DFT results

Calculations on Ba2Rh3ZnP4 [C222] with DFT-r2SCAN yield a calculated bandgap energy of 0.0 eV.
With DD-r²SCANH with spin-orbit coupling, we obtain for scheelite-type RbReO4 a calculated bandgap energy of 7.8 eV.
Calculations on Ba4PtBi2 [No. 122] with DFT-PBE yield a calculated bandgap energy of 0.3 eV.
With DFT-HSE06, we obtain for LuAgCdTe3 [No. 160] a calculated bandgap energy of 1.7 eV.
With DFT-HSE06, we obtain for RbLa2Br5 [No. 140] a calculated bandgap energy of 0.8 eV.
With GW (G0W0 from r²SCAN), we obtain for ordered Na0.5Li0.5SrF3 [No. 225] a calculated bandgap energy of 11.1 eV.
Calculations on KMg2Zn2P3 [No. 166] with DFT-HSE06 yield a calculated bandgap energy of 1.8 eV.
Calculations on Pb2GeSiO6 [P21/m] with DFT-HSE06 yield a calculated bandgap energy of 4.3 eV.
Calculations on Li2CoBe2 [No. 139] with DFT-r2SCAN yield a calculated bandgap energy of 0.0 eV.
With r²SCAN+rVV10, we obtain for KNH2 [No. 11] a calculated bandgap energy of 2.7 eV.
With HSEsol, we obtain for K2HgSnTe4 [I-42m] a calculated bandgap energy of 1.1 eV.
Calculations on K2P3 [No. 69] with GW (G0W0 from r²SCAN) yield a calculated bandgap energy of 2.0 eV.